reaction Mo(CH2CHCH2)Cp(CO)2* → Mo(CH2CHCH2)Cp(CO)* + CO* on Mo(321) precovered with 1.8 (Cp) per nm², 1.67 nm² cell by r²SCAN+rVV10//rev-vdW-DF2 (remark: the same calculation in rev-vdW-DF2 missed its lab check on clean surfaces' barriers) → energy of the transition state relative to the gas-phase reactant -5.39 eV
loss of one H atom from adsorbed Ir(CH2CHCH2)3 to the Ir(111) surface, leaving Ir(CH2CHCH2)2(CH2CCH2)* and H*, at a CH2CHCH2 precoverage of 3.1 per nm², 1.61 nm² cell by r²SCAN+rVV10//rev-vdW-DF2 (remark: the same calculation in rev-vdW-DF2 missed its lab check on clean surfaces' barriers; any barrier to entering the layer is left out) → energy of the transition state relative to the gas-phase reactant -0.56 eV
HCOOH* → CHOH* + O* on acac-precovered Ru(10-15) (1.8 acac/nm²), 1.69 nm² cell, acac: acetylacetonate by optB88-vdW//rev-vdW-DF2 (remark: the same calculation in rev-vdW-DF2 missed its lab check on clean surfaces' barriers; the barrier may be far too high, as the path may not begin at the reactant's lowest pose; the barrier may be too low, as DFT didn't follow the whole path; any barrier to entering the layer is left out) → energy of the transition state relative to the gas-phase reactant -0.66 eV
loss of one Cl atom from adsorbed RhCl(PF3)2 to the Rh(211) surface, leaving Rh(PF3)2* and Cl*, at a CO precoverage of 7.3 per nm², 1.78 nm² cell by r²SCAN+rVV10//rev-vdW-DF2 (remark: the same calculation in rev-vdW-DF2 missed its lab check on clean surfaces' barriers; the slab's lower magnetic state isn't used) → energy of the transition state relative to the gas-phase reactant -3.64 eV